At the PBEsol level, Co4Mo3 [I4/mmm] shows an energy of formation of 0.1 eV per atom.

According to r2SCAN, KBiZr2O6 [R3] has an energy of formation of -2.9 eV per atom.

According to HSE06, Cu3AuIn5Sn3 [Cm] has an energy of formation of -0.1 eV per atom.

At the mBEEF level, LaMn2GeSi [I4mm] (ferromagnetically ordered) (remark: doubtful: it includes the strain energy of another functional's geometry) shows an energy of formation of -0.4 eV per atom.

At the N12 level, CdZrO3 [R-3c] shows an energy of formation of -2.4 eV per atom.

At the vdW-DF-cx level, Pt4SiGe3 [Pmm2] (remark: doubtful: it includes the strain energy of another functional's geometry) shows an energy of formation of 0.5 eV per atom.

At the SevenNet-0 (machine-learned potential) level, NbNi2Fe [P4/mmm] shows an energy of formation of -0.1 eV per atom.

According to rVV10, C10ZnMn2O10 [P-1] has an energy of formation of -0.9 eV per atom.

At the HSE06+D3(BJ) level, TaWS2Se2 [P-3m1] shows an energy of formation of -0.9 eV per atom.

According to PBEsol, Cu2InBi2 [P21/m] has an energy of formation of 0.1 eV per atom.

According to PET-OMat-S (machine-learned potential), MgCd3S3Te [P3m1] has an energy of formation of -0.7 eV per atom.

At the r2SCAN level, Ta3ReS6Se2 [Imm2] (remark: doubtful: it includes the strain energy of another functional's geometry) shows an energy of formation of -1.0 eV per atom.

According to r2SCAN, Ga2Al4P3As3 [Pm] has an energy of formation of -0.6 eV per atom.

According to PBEsol, Sc4RhCo2Mg [R-3m] has an energy of formation of -0.4 eV per atom.

At the HSE06 level, Au5In [R32] shows an energy of formation of -0.1 eV per atom.

At the r2SCAN+rVV10 level, B2Se3 [P3_121] shows an energy of formation of 0.0 eV per atom.

At the vdW-DF3-opt1 level, LaRhAl4Si2 [P4/mmm] shows an energy of formation of -0.7 eV per atom.

According to HSE06, YbCuIn2 [Cmcm] (remark: doubtful: it includes the strain energy of another functional's geometry) has an energy of formation of -0.4 eV per atom.

According to r2SCAN, Pb3Nb2ZrO9 [P-3m1] has an energy of formation of -2.3 eV per atom.

According to vdW-DF3-opt2, CaAgSb [P-6m2] has an energy of formation of -0.7 eV per atom.

According to PBEsol, Fe3Ge [Fm-3m] (spins ferromagnetic) has an energy of formation of -0.2 eV per atom.

At the LDA level, ZrMoSnS6 [P3m1] (remark: doubtful: it includes the strain energy of another functional's geometry) shows an energy of formation of -1.0 eV per atom.

According to r2SCAN, HfNb5WN7 [I4mm] has an energy of formation of -1.1 eV per atom.

At the HSE06 level, CoAu3 [Pm-3m] (remark: not the ground state) shows an energy of formation of -0.1 eV per atom.

According to r2SCAN, Mn3Co13 [Cmm2] (remark: doubtful: it includes the strain energy of another functional's geometry) has an energy of formation of 0.2 eV per atom.

According to PET-OMat-S (machine-learned potential), AlP5N5As [P-6m2] (remark: doubtful: it includes the strain energy of another functional's geometry) has an energy of formation of 1.0 eV per atom.

According to RPA@r2SCAN, NiCuH6 [R-3] has an energy of formation of 0.5 eV per atom.

At the HSE06 level, WRuCu [I4mm] (remark: doubtful: it includes the strain energy of another functional's geometry) shows an energy of formation of 0.2 eV per atom.

According to PET-MAD-S 1.6 (machine-learned potential), BaSrIn2Sb2 [P-3m1] has an energy of formation of -0.8 eV per atom.

According to r2SCAN, Sr2Pd3Ag4 [Fmmm] (remark: doubtful: it includes the strain energy of another functional's geometry) has an energy of formation of -0.4 eV per atom.

At the TM level, CaNi2Al [P4/mmm] (remark: doubtful: it includes the strain energy of another functional's geometry) shows an energy of formation of -0.2 eV per atom.

At the LDA level, Nb5MoSi2 [P-4m2] (remark: doubtful: it includes the strain energy of another functional's geometry) shows an energy of formation of -0.4 eV per atom.